r2SCAN gives an O atom (bonded to 3 Ga and 1 Zn; to 2 Ga and 1 Zn without the defect; 3.81 Å from the defect) at interstitial H (charge -1; as a hydroxyl; nearest metals Zn at 2.6 Å, Ga at 2.6 Å, Zn at 2.7 Å, Zn at 2.8 Å and Ga at 2.9 Å) in amorphous Ga-Zn oxide (Ga:Zn = 1:1) (remark: such values missed their lab check; a learned potential made the glass; metals trap two of the electrons) an electric quadrupole coupling constant C_Q of the O-17 nucleus of 1.55 MHz and a η (EFG) of 0.29. r2SCAN predicts that an O atom (neighbours In at 2.11 Å (which has 6 O), In at 2.11 Å (5 O), In at 2.15 Å (6 O); 2.52 Å from the defect) at an O vacancy holding one H (charge -1; as H on metal; the missing O was bonded to 2 In and 2 Zn; nearest metals Zn at 1.8 Å, Zn at 2.0 Å, In at 2.1 Å, In at 2.6 Å and Zn at 3.8 Å) in InGaZnO4 in the amorphous state (remark: such values missed their lab check; a learned potential made the glass; it may ionize in a larger cell; metals trap two of the electrons, and in HSE06 such forms are almost never as stable as charge +1) has an electric quadrupole coupling constant C_Q of the O-17 nucleus of 5.44 MHz and a η (EFG) of 0.15. r2SCAN gives an O atom (bonded to 3 In and 1 Zn; 2.87 Å from the defect) at an O vacancy holding one H (charge -1; as H on metal; the missing O was bonded to 3 In; nearest metals In at 2.1 Å, In at 2.2 Å, In at 2.3 Å, Zn at 3.1 Å and Zn at 3.2 Å) in In-Zn-O in the amorphous phase (In:Zn at. ratio 1:1) (remark: such values missed their lab check; a learned potential made the glass; it may ionize in a larger cell; metals trap two of the electrons, and in HSE06 such forms are almost never as stable as charge +1; the sign means little, as η is near 1) an electric quadrupole coupling constant C_Q of the O-17 nucleus of 2.14 MHz and a η (EFG) of 0.90. LAK on r2SCAN geometries predicts that an O atom (bonded to 4 In; 2.87 Å from the defect) at an O vacancy (charge +2; the missing O was bonded to 4 In; nearest metals In at 2.2 Å, In at 2.6 Å, In at 2.7 Å, In at 2.8 Å and In at 3.6 Å) in amorphous In2O3 (remark: such values missed their lab check; a learned potential made the glass; includes a lasting rearrangement of the glass; the sign means little, as η is near 1) has an electric quadrupole coupling constant C_Q of the O-17 nucleus of 1.09 MHz. LAK on r2SCAN geometries predicts that an O atom (bonded to 3 Ga; 2.94 Å from the defect) at an O vacancy (charge 0; the missing O was bonded to 3 Ga; nearest metals Ga at 2.2 Å, Ga at 2.3 Å, Ga at 2.3 Å, Zn at 2.8 Å and Ga at 3.1 Å) in amorphous In-Ga-Zn-O (In:Ga:Zn = 1:4:1) (remark: such values missed their lab check; a learned potential made the glass; includes a lasting rearrangement of the glass) has an electric quadrupole coupling constant C_Q of the O-17 nucleus of 5.94 MHz. HSE06 on r2SCAN geometries gives an O atom (bonded to 1 In, 1 Ga and 1 Zn; to 1 In, 1 Ga and 2 Zn without the defect; 3.43 Å from the defect) at interstitial H (charge +1; as a hydroxyl; nearest metals Zn at 2.4 Å, Zn at 2.5 Å, Zn at 2.6 Å, Ga at 2.9 Å and Zn at 3.2 Å) in amorphous In-Ga-Zn-O (In:Ga:Zn = 2:1:3) (remark: such values missed their lab check; a learned potential made the glass; includes a lasting rearrangement of the glass) an electric quadrupole coupling constant C_Q of the O-17 nucleus of 4.74 MHz. HSE06 on r2SCAN geometries gives an O atom (bonded to 3 In and 1 Ga; 3.43 Å from the defect) at an O vacancy holding one H (charge +1; as H on metal; the missing O was bonded to 4 In; nearest metals In at 2.2 Å, In at 2.2 Å, In at 2.5 Å, In at 2.6 Å and Ga at 3.6 Å) in In-Ga-O in the amorphous phase (In:Ga at. ratio 2:1) (remark: such values missed their lab check; a learned potential made the glass) an electric quadrupole coupling constant C_Q of the O-17 nucleus of -2.42 MHz. r2SCAN predicts that an O atom (bonded to 2 In and 2 Zn; 2.84 Å from the defect) at an O vacancy holding one H (charge +1; as H on metal; the missing O was bonded to 3 In and 1 Zn; nearest metals In at 2.1 Å, Zn at 2.4 Å, In at 2.6 Å, In at 2.7 Å and In at 3.0 Å) in amorphous In-Zn oxide (In:Zn = 2:1) (remark: such values missed their lab check; a learned potential made the glass; includes a lasting rearrangement of the glass) has an electric quadrupole coupling constant C_Q of the O-17 nucleus of -1.92 MHz and a η (EFG) of 0.73. LAK on r2SCAN geometries predicts that an O atom (bonded to 1 In, 1 Ga and 2 Zn; 3.73 Å from the defect) (the higher in coupling of 2 such) at an O vacancy (charge +2; the missing O was bonded to 2 In and 1 Zn; nearest metals In at 1.7 Å, In at 2.4 Å, Zn at 2.8 Å, Ga at 3.1 Å and Zn at 3.5 Å) in amorphous In-Ga-Zn-O (In:Ga:Zn = 2:1:2) (remark: such values missed their lab check; a learned potential made the glass) has an electric quadrupole coupling constant C_Q of the O-17 nucleus of 2.46 MHz. HSE06 on r2SCAN geometries gives an O atom (bonded to 3 Ga; 3.00 Å from the defect) at an O vacancy holding one H (charge +1; as H on metal; the missing O was bonded to 3 Ga; nearest metals Ga at 1.7 Å, Ga at 1.8 Å, Ga at 2.6 Å, Ga at 3.3 Å and Ga at 3.4 Å) in Ga-Zn-O in the amorphous phase (Ga:Zn at. ratio 5:1) (remark: such values missed their lab check; a learned potential made the glass; includes a lasting rearrangement of the glass) an electric quadrupole coupling constant C_Q of the O-17 nucleus of -2.58 MHz. LAK on r2SCAN geometries gives an O atom (bonded to 1 In, 2 Ga and 1 Zn; 2.71 Å from the defect) at an O vacancy holding one H (charge -1; as H on metal; the missing O was bonded to 1 In and 2 Ga; nearest metals Ga at 1.7 Å, In at 1.8 Å, Ga at 2.1 Å, Ga at 3.0 Å and Ga at 3.5 Å) in amorphous In-Ga-Zn-O (In:Ga:Zn = 2:3:1) (remark: such values missed their lab check; a learned potential made the glass; the structure isn't a minimum in HSE06; metals trap two of the electrons, and in HSE06 such forms are almost never as stable as charge +1; includes a lasting rearrangement of the glass) an electric quadrupole coupling constant C_Q of the O-17 nucleus of 2.73 MHz. HSE06 on r2SCAN geometries predicts that an O atom (bonded to 2 Ga and 2 Zn; 3.33 Å from the defect) at interstitial H (charge -1; as a hydroxyl; nearest metals Zn at 2.4 Å, Ga at 2.4 Å, Ga at 2.4 Å, Zn at 2.5 Å and Ga at 2.6 Å) in Ga-Zn-O in the amorphous phase (Ga:Zn at. ratio 2:1) (remark: such values missed their lab check; a learned potential made the glass; metals trap two of the electrons; includes a lasting rearrangement of the glass) has an electric quadrupole coupling constant C_Q of the O-17 nucleus of 2.49 MHz. r2SCAN predicts that an O atom (bonded to 2 In and 2 Zn; 2.29 Å from the defect) at an O vacancy with one H 3.6 Å away (charge -1; as H on metal; the missing O was bonded to 2 In and 2 Zn; the metals nearest to the vacant site are In at 1.8 Å, In at 2.1 Å, Zn at 2.3 Å, Zn at 2.4 Å and In at 3.5 Å) in amorphous In-Ga-Zn-O (In:Ga:Zn = 1:1:4) (remark: such values missed their lab check; a learned potential made the glass; it may ionize in a larger cell; metals trap two of the electrons, and in HSE06 such forms are almost never as stable as charge +1) has an electric quadrupole coupling constant C_Q of the O-17 nucleus of 1.72 MHz and a η (EFG) of 0.83. LAK on r2SCAN geometries gives an O atom (bonded to 3 Ga; 3.07 Å from the defect) at an O vacancy holding one H (charge -1; as H on metal; the missing O was bonded to 1 In and 2 Ga; nearest metals In at 1.8 Å, Ga at 2.0 Å, Ga at 2.2 Å, Ga at 3.3 Å and Ga at 3.5 Å) in In-Ga-O in the amorphous phase (In:Ga at. ratio 1:5) (remark: such values missed their lab check; a learned potential made the glass; metals trap two of the electrons, and in HSE06 such forms are almost never as stable as charge +1) an electric quadrupole coupling constant C_Q of the O-17 nucleus of 4.77 MHz. r2SCAN gives an O atom (bonded to 3 In and 1 Zn at 1.99 to 2.34 Å) in amorphous In-Ga-Zn-O (In:Ga:Zn = 4:1:1) (defect-free, melt-quenched sample 6) (remark: such values missed their lab check; a learned potential made the glass) an electric quadrupole coupling constant C_Q of the O-17 nucleus of 2.51 MHz and a η (EFG) of 0.76. LAK on r2SCAN geometries predicts that an O atom (bonded to 1 In and 3 Zn; 3.13 Å from the defect) at an O vacancy with one H 4.2 Å away (charge -1; as H on metal; the missing O was bonded to 2 In and 2 Zn; the metals nearest to the vacant site are In at 1.6 Å, Zn at 2.0 Å, Zn at 2.5 Å, In at 3.1 Å and Zn at 3.3 Å) in In-Zn-O in the amorphous phase (In:Zn at. ratio 1:2) (remark: such values missed their lab check; a learned potential made the glass; it may ionize in a larger cell; metals trap two of the electrons, and in HSE06 such forms are almost never as stable as charge +1) has an electric quadrupole coupling constant C_Q of the O-17 nucleus of -2.39 MHz.